compound & symmetry & theory & result \\
\hline
tetragonal SnNi$_{12}$Mn$_3$ & No. 123 & DFT-r2SCAN & ⟨V$_{Bader}$⟩(Mn) 10.1 Å³; ⟨V$_{Bader}$⟩(Ni) 11.7 Å³; ⟨V$_{Bader}$⟩(Sn) 14.5 Å³ \\
orthorhombic Fe$_5$MoTi$_6$ & No. 65 & DFT-r2SCAN & V/N 13.8 Å³ per atom \\
cubic In$_2$Sr$_6$N & No. 225 & DFT-r2SCAN & magnetic polarization J 0.092 T; spin polarization of the density of states at the Fermi level -31 % \\
rhombohedral PdBi$_2$CaO$_6$ & No. 146 & DFT-HSE06 & computed smallest direct gap 2.51 eV; computed E$_g$^SOC 2.25 eV; computed lowest direct bandgap including spin-orbit interaction 2.42 eV \\
orthorhombic Nb$_2$Hf$_3$B$_6$ & No. 65 & DFT-r2SCAN & average Bader charge of Hf 1.58 e; average Bader charge of Nb 0.87 e; average Bader charge of B -1.08 e \\
orthorhombic PtK$_2$RbO$_2$ & No. 58 & DFT-r2SCAN & magnetic polarization J 0.084 T \\
Y2Ni3Ge4 & Cmce & DFT-r2SCAN & σ$_{abs}$/V for a small spherical nanoparticle in water at λ = 400–700 nm 16 μm²/μm³; σ$_{abs}$/V for a small spherical nanoparticle in water at λ = 700–1350 nm 5.2 μm²/μm³ \\
orthorhombic PtNi$_3$ & No. 47 & DFT-r2SCAN & d ln M/d ln V 0.83; bulk modulus of elasticity 223 GPa \\
orthorhombic CuRh$_2$Ni$_3$ & No. 70 & DFT-r2SCAN & density of states at the Fermi level 0.88 per eV per atom \\
monoclinic PtRh$_6$W & No. 12 & DFT-r2SCAN & PDOS(E$_F$) of tungsten 5d orbitals per eV per atom of W 0.62; PDOS(E$_F$) of rhodium 4d orbitals per eV per atom of Rh 1.23; PDOS(E$_F$) of platinum 5d orbitals per eV per atom of Pt 0.80 \\
tetragonal GaIn$_2$Se$_4$ & No. 121 & r²SCAN+rVV10 & PDOS(E$_F$) of indium 5s orbitals per eV per atom of In 0.43; PDOS(E$_F$) of indium 5p orbitals per eV per atom of In 0.17; PDOS(E$_F$) of gallium 4s orbitals per eV per atom of Ga 0.007; PDOS(E$_F$) of gallium 4p orbitals per eV per atom of Ga 0.038; PDOS(E$_F$) of selenium 4p orbitals per eV per atom of Se 0.20 \\
monoclinic IrRa$_2$RbO$_6$ & No. 14 & DFT-r2SCAN & magnitude of the Ir spin magnetic moment with spin-orbit coupling 0.69 Bohr magnetons \\